compound, symmetry, functional, shear modulus [GPa], Young's modulus [GPa]
Cu3Mn3S8, R-3m, DFT (r2SCAN), 35, 91